With DFT (PBEsol), we obtain for PtPd2NiSi4 (space group Pm) (+3% uniaxial strain along [010]) a longest distance from Pt to its first shell of neighbours of 2.834 Å and a mean transverse strain of -1.149 %.

With DFT (PBEsol), we obtain for IrPt2NiSi4 (space group Pm) (+0.5% biaxial strain in the (010) plane) a longest distance from Pt to its first shell of neighbours of 2.907 Å and a strain normal to the (010) plane of -0.630 %.

With DFT (PBE), we obtain for PdPtGeSi (space group Pm) (at 2.5 GPa) a longest distance from Pt to its first shell of neighbours of 3.106 Å and a change in volume of -1.670 %.

With DFT (PBEsol), we obtain for ordered PtGe$_{0.5}$Si$_{0.5}$ (space group Pmn2$_{1}$) a longest distance from Pt to its first shell of neighbours of 3.053 Å.

With DFT (PBE), we obtain for Pt$_{2}$Ni$_{4}$Si$_{3}$ (space group Amm2) (+0.5% uniaxial strain parallel to [010]) a longest distance from Pt to its first shell of neighbours of 2.435 Å and a mean transverse strain of -0.228 %.

With DFT (PBEsol), we obtain for SnPdPtSi (space group Pmc2$_{1}$) (-1.5% (010) biaxial strain) a longest distance from Pt to its first shell of neighbours of 2.958 Å and a strain normal to the (010) plane of 1.841 %.

With DFT (r2SCAN), we obtain for Pt$_{4}$YLaSi$_{4}$ (space group Cmmm) a longest distance from Pt to its first shell of neighbours of 2.740 Å.

With DFT (PBEsol), we obtain for BiGaPt$_{2}$ (space group Pmmn) (-3% (001) biaxial strain) a longest distance from Pt to its first shell of neighbours of 2.973 Å and a strain normal to the (001) plane of 5.176 %.

Calculations on Pt$_{2}$VSe$_{6}$ (space group C2/m) (-1.5% (001) biaxial strain) with PBE+D3(BJ) yield a longest distance from Pt to its first shell of neighbours of 2.544 Å and a strain normal to the (001) plane of 1.790 %.

With DFT (PBEsol), we obtain for PtIrGeSi (space group P2$_{1}$/m) (-3% uniaxial strain parallel to [010]) a longest distance from Pt to its first shell of neighbours of 2.814 Å and a mean transverse strain of 0.975 %.

With PBE+D3(BJ), we obtain for PtHfSe$_{4}$ (space group P2/m) (+1% uniaxial strain parallel to [001]) a longest distance from Pt to its first shell of neighbours of 2.583 Å and a mean transverse strain of -0.251 %.

With DFT (PBEsol), we obtain for PdPtMn$_{2}$ (space group Pmmm) a longest distance from Pt to its first shell of neighbours of 2.758 Å.

With DFT (PBEsol), we obtain for PtNi3Ge4 (space group Cmmm) (at 6 GPa) a longest distance from Pt to its first shell of neighbours of 3.040 Å and a change in volume of -3.493 %.

Calculations on Pt$_{4}$TiZr$_{3}$Si$_{4}$ (space group Pm) (+2% (001) biaxial strain) with DFT (r2SCAN) yield a longest distance from Pt to its first shell of neighbours of 3.098 Å and a strain normal to the (001) plane of -1.320 %.

With DFT (r2SCAN), we obtain for Ir7Pt (space group Cmmm) (-1.2% biaxial strain in the (010) plane) a longest distance from Pt to its first shell of neighbours of 2.737 Å and a strain normal to the (010) plane of 1.050 %.

With DFT (PBEsol), we obtain for Ni$_{5}$PtMn$_{2}$ (space group Pmmm) a longest distance from Pt to its first shell of neighbours of 2.578 Å.

Calculations on NiPtGeSi (space group Pm) (+0.75% uniaxial strain parallel to [010]) with DFT (PBE) yield a longest distance from Pt to its first shell of neighbours of 3.069 Å and a mean transverse strain of -0.274 %.

Calculations on Sn$_{4}$Pt (space group Ccce) (+0.75% (001) biaxial strain) with DFT (LDA) yield a longest distance from Pt to its first shell of neighbours of 2.785 Å and a strain normal to the (001) plane of -0.604 %.

With DFT (PBEsol), we obtain for PbHgPt$_{10}$Si$_{2}$ (space group Pmmm) a longest distance from Pt to its first shell of neighbours of 2.928 Å.

Calculations on PtIrW$_{2}$ (space group Pmm2) (-2.25% (100) biaxial strain) with DFT (r2SCAN) yield a longest distance from Pt to its first shell of neighbours of 2.805 Å and a strain normal to the (100) plane of 1.706 %.

Calculations on MnPt3O8 (space group C2/m) (+0.75% biaxial strain in the (001) plane) with DFT (PBE) yield a longest distance from Pt to its first shell of neighbours of 2.043 Å and a strain normal to the (001) plane of -0.929 %.

With DFT (PBEsol), we obtain for PtIrCoRuSi$_{8}$ (space group Pmm2) (+1.2% (001) biaxial strain) a longest distance from Pt to its first shell of neighbours of 2.551 Å.

With PBE+D3(BJ), we obtain for Pt$_{2}$SSe$_{2}$Te (space group Pm) (-2.4% (100) biaxial strain) a longest distance from Pt to its first shell of neighbours of 2.660 Å and a strain normal to the (100) plane of 3.905 %.

Calculations on Pt$_{7}$TiSi$_{5}$Ge$_{3}$ (space group Pm) (+1.5% uniaxial strain parallel to [100]) with DFT (PBEsol) yield a longest distance from Pt to its first shell of neighbours of 3.075 Å and a mean transverse strain of -0.540 %.

Calculations on Ni$_{2}$PdPtSi$_{4}$ (space group Pm) (+1% (100) biaxial strain) with DFT (PBE) yield a longest distance from Pt to its first shell of neighbours of 2.858 Å and a strain normal to the (100) plane of -0.777 %.

Calculations on NiPt$_{2}$Co (space group Cmmm) with DFT (PBEsol) (remark: not the ground state) yield a longest distance from Pt to its first shell of neighbours of 2.684 Å.

Calculations on PdPtSi$_{2}$ (space group P2$_{1}$/m) (-1.2% uniaxial strain parallel to [001]) with DFT (PBEsol) yield a longest distance from Pt to its first shell of neighbours of 2.894 Å and a mean transverse strain of 0.446 %.

With DFT (PBEsol), we obtain for PtIrSi$_{2}$ (space group P2$_{1}$/m) (+1% (010) biaxial strain) a longest distance from Pt to its first shell of neighbours of 3.018 Å and a strain normal to the (010) plane of -0.940 %.

With DFT (PBE), we obtain for Pb$_{4}$PtRh (space group Cmme) (-1% uniaxial strain parallel to [100]) a longest distance from Pt to its first shell of neighbours of 3.059 Å and a mean transverse strain of 0.353 %.

With DFT (LDA), we obtain for NiPd$_{4}$Pt$_{3}$Si$_{8}$ (space group Pm) (-3% uniaxial strain parallel to [100]) a longest distance from Pt to its first shell of neighbours of 2.904 Å and a mean transverse strain of 1.083 %.

With DFT (LDA), we obtain for NiPdPt$_{2}$Si$_{4}$ (space group Pm) (-1.5% (010) biaxial strain) a longest distance from Pt to its first shell of neighbours of 2.830 Å and a strain normal to the (010) plane of 1.708 %.

Calculations on TiPtSiGe (space group Pmc21) (+4.5% biaxial strain in the (001) plane) with DFT (r2SCAN) (remark: doubtful) yield a longest distance from Pt to its first shell of neighbours of 2.666 Å.